1. ScHf2Ge4VSe12 (#5): r2SCAN+rVV10 mass density 5.74 g/cc, cohesive energy E_c 4.45 eV per atom, electronic density of states at the Fermi level N(E_F) 0.137 per eV per atom